Computed values

binary-encounter-Bethe (BEB) theory on G0W0 levels//ωB97X-D3(BJ) gives gaseous SiFBr2 (name: dibromofluorosilyl radical) (remark: not checked against measurements) an electron energy at the peak of the ionization cross section of 68 eV.
DFT-r2SCAN predicts that an extra O atom in amorphous Cu50Zr50 (mean over cells, without zero-point energy) (remark: not checked against measurements; a site's energy may be too low, if the glass itself settled; a most stable site has a host atom moved to another place, and a lower one may have been missed; a learned potential made the glass) has a solution energy at the most stable site (per atom, from triplet O2 gas) of -5.85 eV.
RPBE on r2SCAN geometries predicts that one impact of a neutral 25 eV Br atom on F- and NH-containing amorphous Si3N4 after atomic rearrangement (normal incidence, b(H) = 1.77 Å and b(N) = 1.30 Å, with H 0.7 Å above the top and N at it, Ts = 0 K) (remark: not checked against measurements; a longer run might end differently; one trajectory, not a mean; a learned potential made the glass) has a lasting energy change (of the relaxed slab holding the Br and whatever left it, at rest, over the untouched slab and the free projectile) of -0.40 eV.
DFT-HSE06 gives H_i near the Al2O3/4H-SiC(0001) interface (2.5 Å into the 4H-SiC from interface 2, the C face, (000-1), of 4H-SiC against Al2O3, bonded to 1 C + 1 Si at charge +1, bonded to 1 C at charge -1) (remark: one site in one model; this method missed its lab check) an effective correlation energy U (charge 0) of -0.19 eV.
DD-PBE0 on HSE06 geometries predicts that Si-site Ir in 3C-SiC (3C polytype, charge 0, spin 1/2, about Cs symmetry, nucleus: C with 4 Si at 1.88 to 1.89 Å, 4.77 Å from the atom with the most spin, mean of 2 alike, the 4th highest in isotropic coupling's size of 4 such) (remark: probably depends on the cell's size) has an isotropic ¹³C hyperfine coupling a of 11.1 MHz, an axial ¹³C hyperfine coupling b (A∥ = a + 2b) of 0.63 MHz and a net spin on the atom (in its Voronoi cell) of 0.007 electrons.
TASK on r2SCAN+rVV10 geometries predicts that a shorted capacitor of wurtzite AlN (0001) between Ru(0001) electrodes (8 cation planes thick, hcp Ru strained to fit the film, abrupt single-domain model, with 1/3 N added for each outermost cation at its top interface, polarized toward the top interface) (remark: the same calculation in HSE06 missed its lab check) has an electron barrier (interface that the polarization points away from) of 3.95 eV, an electron barrier (interface that the polarization points toward) of 3.77 eV, a hole barrier (interface that the polarization points away from) of 2.06 eV and a hole barrier (interface that the polarization points toward) of 2.24 eV.
r2SCAN ΔSCF on r2SCAN+rVV10 geometries predicts that a Si atom (in H2IO3Si; bonded to H, O and I, and to O of the surface) of the adsorbed product of the step O-SiH2I* + O3 → O-SiHI(OOOH)* (earlier: SiH2I2 binds at O-H and loses I as HI) on α-cristobalite SiO2(101) with 4.9 single silanols per nm² (coverage 0.61 per nm²) (remark: not checked against measurements; the product may have lower forms) has a core-level Si 2p3/2 binding-energy shift (relative to Si bonded to 2 H and 2 I in gaseous SiH2I2) of 0.38 eV, an initial-state part of the Si 2p3/2 shift (relative to Si bonded to 2 H and 2 I in gaseous SiH2I2) of 0.55 eV and a final-state (screening) part of the Si 2p3/2 shift (relative to Si bonded to 2 H and 2 I in gaseous SiH2I2) of -0.17 eV.
DFT-HSE06 predicts that Sn on Ga's site next to Zn on Ga's site in InGaZnO4 in P2/m (Ga and Zn ordered in rows, charge +1, spin 1/2, about C1 symmetry, nucleus: In with 6 O at 2.15 to 2.23 Å, 4.64 Å from the atom with the most spin) (remark: the isotropic part lacks core polarization) has a principal ¹¹⁵In hyperfine value (smallest in size) of -16.8 MHz, a principal ¹¹⁵In hyperfine value (middle in size) of -18.1 MHz and a principal ¹¹⁵In hyperfine value (largest in size) of -18.2 MHz.
DFT-r2SCAN gives Zr on La's site next to interstitial H in hexagonal La2O3 in P-3m1 (charge 0, on the O site with 4 La at 2.37 to 2.45 Å) (remark: such values missed their lab check) an initial-state O 1s binding-energy shift from the perfect crystal (one atom 1.2 Å from the defect's centre) of 0.24 eV, an initial-state O 1s binding-energy shift from the perfect crystal (one atom 2.0 Å from the defect's centre) of -0.30 eV, an initial-state O 1s binding-energy shift from the perfect crystal (mean over 2 atoms 2.8 Å from the defect's centre) of 0.23 eV, an initial-state O 1s binding-energy shift from the perfect crystal (mean over 2 atoms 3.1 Å from the defect's centre) of 0.01 eV, an initial-state O 1s binding-energy shift from the perfect crystal (one atom 3.5 Å from the defect's centre) of 0.32 eV and an initial-state O 1s binding-energy shift from the perfect crystal (one atom 3.6 Å from the defect's centre) of 0.33 eV.
harmonic transition-state theory on RPBE//rev-vdW-DF2 predicts that the reaction Ir(MeCp)(chd)* → Ir(cyclo[CH2CHCHCHCHCH])(MeCp)* + H* on Ir(111) precovered with 5.6 CO per nm² (1.61 nm² cell, chd: 1,3-cyclohexadiene) (remark: includes a transfer of charge that depends on the cell, and is probably overstated; may be too fast, as any rise to the separated fragments isn't counted; the reactant is unbound in this method, so this means little) has a log10 of the forward rate constant in s⁻¹ (200 °C) of 13.0, a log10 of the forward rate constant in s⁻¹ (300 °C) of 12.9 and a log10 of the forward rate constant in s⁻¹ (400 °C) of 12.8.
r2SCAN ΔSCF on r2SCAN+rVV10 geometries predicts that a surface Al atom (bonded to 9 Al, and to Cl and Ta of the adsorbate; 0.2 Å above the adsorbate-free surface's top heavy atom) beside intact adsorbed TaCl5 on clean Al(111) surface (areal coverage of 0.91 per square nanometer) (remark: its lab check passed, but had no case like this) has a core-level Al 2p3/2 binding energy (from the Fermi level, calibrated to one measured line) of 72.72 eV, a core-level Al 2p3/2 binding-energy shift (relative to the substrate's own line) of 0.07 eV, an initial-state part of the Al 2p3/2 shift (relative to the substrate's own line) of 0.02 eV and a final-state (screening) part of the Al 2p3/2 shift (relative to the substrate's own line) of 0.05 eV.
rev-vdW-DF2 predicts that the 2D heterojunction of monolayer GaSe and polar α-In2Se3-structured monolayer Ga2Se3 (1×1 stacked on 1×1, lattice mismatch accommodated by straining the polar layer, polarized away from GaSe with its sixfold-coordinated side in contact) (remark: not checked against measurements; sensitive to the choice of valence shells) has an interlayer binding energy of 17.01 meV/Å² and an interlayer spacing between the facing atomic planes of 3.110 Å.